First-principles data

Compound & Symmetry & Case & Method & Remark & Result & expt. \\
\hline
Ga2GeTe & I-42d & - & AMSET without the carriers' screening of phonons (r²SCAN's bands fitted to HSE06's, with spin-orbit coupling) & - & μn at 300 K from AMSET 6347 cm2/V·s; (S²σ)_max (n-type, T = 300 K, AMSET) 8.9 μW/(cm K²); S (AMSET, ne = 10¹⁹ cm⁻³, T = 300 K) -65 uV/K; peak dimensionless figure of merit for electron carriers at 300 K with an assumed phonon thermal conductivity κph 0.23; electron drift mobility along the second-best axis at T = 300 K from AMSET 6093 cm2/V·s; Fröhlich scattering rate for electrons in the pristine material at 300 K 4.2 per ps & - \\
ordered Ge₀.₇₅Si₀.₂₅O₂ & P3₂21 & - & r²SCANh & - & formation energy per atom -2.09 eV atom⁻¹ & - \\
(100) Sn₄ZrO₁₀ surface & P1̄ & - & r2SCAN & - & γ_surf 1.43 J m-2 & - \\
BeB₂C₂ & Pmmn & - & G₀W₀@r²SCAN & - & calculated G₀W₀ bandgap Eg entering the impact ionisation rates 1.36 eV; onset energy of fast impact ionization for holes (G0W0) 5.4 eV; G_0W_0 lifetime τe at E − E_CBM = 15 eV 1.22 fs & - \\
GaMgAgTe₃ & Cm & - & perturbation theory (r²SCAN) & - & ε∞ used in AMSET 7.9 & - \\
GaInZnO₄ & R3m & - & HSE06 & - & calculated minimum direct band gap 3.01 eV & GaInZnO4 (R-3m): band gap = 3.5 eV (single crystal) \\
MoTaC & C2/m & - & r2SCAN & - & density ρ 12.17 g/cm³; energy above the convex hull of competing phases 50 meV per atom; atomisation energy per atom 7.45 eV atom⁻¹; electronic DOS g(EF) 0.37 per eV per atom & - \\
SnMg₂Sc & P4/mmm & - & r²SCAN+rVV10 & - & volume per atom 21.5 Å³ per atom & - \\
AuAgO₂ & C2/m & - & r2SCAN & - & shear modulus G 15 GPa; Young modulus 41 GPa & - \\
(201) InY₄Te₃ surface & Cmmm & - & r²SCAN+rVV10 & - & E_vac − EF 3.45 eV & - \\
Sc₂GeS & R3̄m & - & r2SCAN & - & lowest principal value of ρe-ph at 300 K from r2SCAN with any correction for spin-orbit interaction 24.34 μΩ cm & - \\
Cd₂K₂Ge₂O₇ & C222₁ & - & PBE0 & - & high-frequency dielectric constant 2.86; lowest optical phonon frequency ω_opt(Γ) 39 1/cm; highest Γ-point phonon frequency including LO–TO splitting 857 1/cm & - \\
Bi₃SbO₇ & P1̄ & carriers: electrons & HSE06 & - & smallest same-k energy difference, up to 5 eV, between the lowest conduction band and the next near the conduction band minimum in HSE06 without spin-orbit interaction 0.37 eV & - \\
PtAg2 & P-3m1 & - & r2SCAN & - & total magnetic moment per atom 0.00 μ_B/atom & - \\
CuMg2AlSe4 & I-4 & - & HSE06 & - & formation energy per atom -1.10 eV atom⁻¹ & - \\
CuPdDy₂ & P2₁/m & - & phonons alone in r²SCAN, at 300 K & - & r2SCAN electron mean free path at 300 K 8.0 nm & - \\
RuTcZrSc & F4̄3m & - & PBEsol & - & shear modulus G 62 GPa; Young modulus 167 GPa & - \\
MgHgS2 & P-4m2 & - & r²SCAN+rVV10 & - & volume per atom 23.9 Å³ per atom & - \\
(112̄1) CaCu5-type Cu₅Sr surface & - & - & r2SCAN & - & E_vac − EF 3.30 eV & - \\
ordered In₀.₅Ga₀.₅N & Pmc2₁ & - & r2SCAN & - & LTC in the direction of easiest heat flow at 300 K from the phonon Boltzmann equation at the r2SCAN level 87.44 W/mK & - \\
VCrO₃ & R3c & - & r²SCAN+U & - & r2SCAN+U BTE phonon MFP at 50% thermal conductivity accumulation at 300 K 62.9 nm; 4-phonon to total scattering rate ratio τ_4ph⁻¹/τ_tot⁻¹ for heat-carrying modes (phonon BTE, r2SCAN+U, 300 K) 2.0 %; ratio of polycrystalline (50 nm grains) to single-crystal lattice thermal conductivity at 300 K in r2SCAN+U 44.8 % & - \\
GaAg₂BO₄ & I4̄ & - & r2SCAN & - & formation energy per atom -1.48 eV atom⁻¹ & - \\
beta-Ga₂Se₃ & - & - & r²SCANh & without LO-TO splitting & highest phonon wavenumber at q = 0 (without LO–TO splitting) 288 1/cm & - \\
Mo₂ScO₆ & P4₂/mnm & non-spin-polarized & r2SCAN & - & formation energy per atom -2.51 eV atom⁻¹ & - \\